Calculated properties

outward N diffusion at NiSi2(111) (Si-terminated) (2.0 N atoms/nm², from its most stable site up to 2.58 Å deep to that on the surface) was studied in rev-vdW-DF2 (remark: not checked against measurements; a whole plane shifted sideways, so it may depend on the slab's size), where its overall electronic energy barrier (w/o ZPVE) equals 0.73 eV, its zero-point vibrational energy (ZPVE) correction to the barrier height equals -0.03 eV and its pre-exponential factor at 300 °C equals 8.4e+12 s⁻¹.